r²SCAN gives B at the symmetric (20-21)[1-210] tilt GB in Ru (hcp) (interstitial occupancy, solute areal density of 4.18×10¹⁴ cm⁻²) a minimum B-Ru distance of 2.09 Å, a net atomic charge of the B solute from Bader analysis of -0.05 e and an increase in normal expansion over the pure, solute-free grain boundary of 0.20 Å.